Computed values

formula  symmetry  theory  result
K3 O3 Sb1  P2_13  DFT-r2SCAN  stiffness matrix element C11 33.5 GPa; stiffness matrix element C12 17.9 GPa; stiffness matrix element C44 12.6 GPa
K2 O6 Si2 Zn1  C222_1  DFT-r2SCAN  stiffness matrix element C44 31.4 GPa; stiffness matrix element C55 42.4 GPa; stiffness matrix element C66 27.8 GPa
As1 Mg1 P1 Si1  Cc  DFT-r2SCAN  stiffness matrix element C44 51.8 GPa; stiffness matrix element C55 51.9 GPa; stiffness matrix element C66 33.9 GPa; stiffness matrix element C15 -0.1 GPa; stiffness matrix element C25 -0.1 GPa; stiffness matrix element C35 -1.2 GPa
Cu2 In2 S6 Si1  Cc  DFT-r2SCAN  stiffness matrix element C46 -2.6 GPa
Ba2ScGaTe5  Cmc21  r²SCAN+rVV10 and r²SCAN  stiffness matrix element C44 12.2 GPa; stiffness matrix element C55 31.5 GPa; stiffness matrix element C66 21.5 GPa
Zn2OSe  I-42d  DFT-r2SCAN  stiffness matrix element C11 122 GPa; stiffness matrix element C12 83.1 GPa; stiffness matrix element C13 86.8 GPa; stiffness matrix element C33 131 GPa; stiffness matrix element C44 57.1 GPa; stiffness matrix element C66 43.9 GPa
Ca1 In2 O6 Ti1  R3  DFT-r2SCAN  stiffness matrix element C15 12.0 GPa
Ge1 K1 Se4 Sm1  P2_1  r²SCAN+rVV10 and r²SCAN  stiffness matrix element C46 0.7 GPa
Al1 Au1 Hf1  F-43m  DFT-r2SCAN  stiffness matrix element C11 204 GPa; stiffness matrix element C12 101 GPa; stiffness matrix element C44 78.5 GPa
Ga2 O4 Sn1  Ama2  DFT-r2SCAN  stiffness matrix element C11 110 GPa; stiffness matrix element C12 36.9 GPa; stiffness matrix element C13 35.9 GPa; stiffness matrix element C22 89.5 GPa; stiffness matrix element C23 30.8 GPa; stiffness matrix element C33 146 GPa
Nb1 Ni1 O6 Rh1  P4_2nm  r²SCAN+U and HSE06  stiffness matrix element C11 242 GPa; stiffness matrix element C12 171 GPa; stiffness matrix element C13 154 GPa; stiffness matrix element C33 347 GPa; stiffness matrix element C44 96.5 GPa; stiffness matrix element C66 185 GPa
Zn4MnTe4Se  I-4  r²SCAN+rVV10 and PBEsol+U  stiffness matrix element C16 7.7 GPa
Co2 Nb1 Sb2 Sc1  Pmn2_1  DFT-r2SCAN  stiffness matrix element C11 253 GPa; stiffness matrix element C12 101 GPa; stiffness matrix element C13 74.1 GPa; stiffness matrix element C22 248 GPa; stiffness matrix element C23 74.4 GPa; stiffness matrix element C33 281 GPa
ZnS (zinc sulfide)  P6_3mc  DFT-r2SCAN  stiffness matrix element C11 130 GPa; stiffness matrix element C12 60.4 GPa; stiffness matrix element C13 45.4 GPa; stiffness matrix element C33 146 GPa; stiffness matrix element C44 30.9 GPa
Ba1 N2 Sn1  I-42d  DFT-r2SCAN  stiffness matrix element C11 197 GPa; stiffness matrix element C12 64.3 GPa; stiffness matrix element C13 67.9 GPa; stiffness matrix element C33 82.3 GPa; stiffness matrix element C44 45.2 GPa; stiffness matrix element C66 16.3 GPa
Sn2P2S6 (tin thiohypodiphosphate)  Pc  DFT-r2SCAN  stiffness matrix element C44 13.0 GPa; stiffness matrix element C55 12.0 GPa; stiffness matrix element C66 10.5 GPa; stiffness matrix element C15 2.6 GPa; stiffness matrix element C25 1.6 GPa; stiffness matrix element C35 6.1 GPa